| compound | symmetry | method | ΔH$_{f}$ [eV/atom] |
|---|---|---|---|
| In$_{4}$HgAs$_{4}$O | R3m | SevenNet-l3i5+D3(BJ) (machine-learned potential) | -0.21 |